Simulation summary

We ran r2SCAN meta-GGA on Zr<sub>4</sub>TaIn<sub>3</sub> (No. 139) and found that its number of electrons in occupied 4d states per Zr atom is 3.1, its Zr 4d-band center vs. E<sub>F</sub> (occupied states) is -1.62 eV, its number of electrons in occupied 5d states per Ta atom is 4.1, its Ta 5d-band center vs. E<sub>F</sub> (occupied states) is -1.17 eV, its number of electrons in occupied 5s states per In atom is 1.1 and its In 5s-band center vs. E<sub>F</sub> (occupied states) is -6.18 eV.

We ran r2SCAN meta-GGA on LaRhCuZn (No. 160) and found that its number of electrons in occupied 3d states per Cu atom is 9.7, its Cu 3d-band center vs. E<sub>F</sub> (occupied states) is -3.22 eV, its number of electrons in occupied 3d states per Zn atom is 10 and its Zn 3d-band center vs. E<sub>F</sub> (occupied states) is -7.29 eV.

We ran r2SCAN+U+rVV10 on AgMoCl<sub>6</sub> (No. 2) and found that its Mo–Cl nearest-neighbor distance is 2.28 Å and its Ag–Cl nearest-neighbor distance is 2.51 Å.

We ran r2SCAN meta-GGA on Li<sub>2</sub>Mg<sub>2</sub>RuPdSn<sub>2</sub> (No. 115) and found that its L* is 72, its CIELAB a* is 10, its color parameter b* is 13 and its chroma C* is 17.

When Zr<sub>2</sub>CoAl<sub>8</sub> (No. 123) is calculated with r2SCAN meta-GGA, the B<sub>0</sub> is 117 GPa.

When LiPaCl<sub>5</sub> (No. 15) is calculated with r2SCAN+rVV10, the average atomic basin volume of lithium from Bader analysis is 3.7 Å³, the average atomic basin volume of protactinium from Bader analysis is 19.8 Å³ and the average atomic basin volume of chlorine from Bader analysis is 35.6 Å³.

We ran r2SCAN meta-GGA on Sr<sub>3</sub>MgAl (No. 63) and found that its Sr–Mg nearest-neighbor distance is 3.49 Å and its Sr–Al nearest-neighbor distance is 3.50 Å.

We ran r2SCAN meta-GGA on BaAgSeF (P4/nmm) and found that its energy offset between the first and second valence bands is 0.00 eV.

We ran r2SCAN meta-GGA on GdTl (No. 123) and found that its real permittivity ε′ at 633 nm is 2.9 and its ε<sub>2</sub> at 633 nm is 20.

We ran HSE06 hybrid DFT on RhNbO<sub>4</sub> (No. 65) and found that its calculated E<sub>g</sub> is 0.77 eV.

We ran r2SCAN+rVV10 on Ba<sub>2</sub>MnP<sub>2</sub> (No. 72) and found that its elastic shear modulus is 21.0 GPa, its modulus of elasticity is 54.7 GPa, its Poisson coefficient is 0.30, its mass density is 4.59 g cm⁻³, its hydrostatic bulk modulus is 45.4 GPa and its Ranganathan–Ostoja-Starzewski anisotropy index is 0.44.

When Ca<sub>5</sub>Al<sub>2</sub>Sn<sub>5</sub> (No. 12) is calculated with r2SCAN meta-GGA, the V/N is 27.3 Å3/atom.